Simulation summary

With DFT (r2SCAN), we obtain for substitutional La at the SiO₂/Si(111) interface, Si site, abrupt interface model (1.95×10¹⁴ atoms/cm²) (remark: energies inside the insulator are largely the cost of charging the slab; a lone dopant may differ; an idealized interface; this method failed its lab check) a relative energy E_rel on an interior Si lattice site (main interface site taken as zero) of 1.74 eV, a substitutional dopant energy in the sixth silicon atomic layer from the interface, referenced to the primary interface site of 1.65 eV, a dopant energy on the Si lattice site in the third Si atomic layer from the interface, relative to the primary interface site of 1.50 eV, an energy with respect to the main interfacial site when replacing Si in the first atomic layer of silicon of 0.79 eV, a relative defect energy of X_Si in the interface, referred to the main interface site of 0.00 eV and an energy for Si-site substitution in the SiO₂ interior with respect to the main interfacial site of 2.87 eV.

Calculations on the a-P₀.₆Mg₀.₄O₁.₉–4H-SiC interface with r²SCAN with hybrid band edges (remark: a learned potential made the glass) yield a valence band offset (barrier for holes) of 2.449 eV.

With r²SCAN+rVV10, we obtain for the interface between Pt(111) and Ga₂O₃(0001) (corundum type) an equilibrium interfacial distance d0 of 2.15 Å.

Calculations on trigonal Si₃N₄(101̄0) on tetragonal CdZnTe₂(100) [zincblende (110)] with r²SCAN+rVV10 yield a work of interfacial separation of 1.08 J m⁻², a shortest film–substrate distance of 2.17 Å and an interfacial dipole shift of -0.15 eV.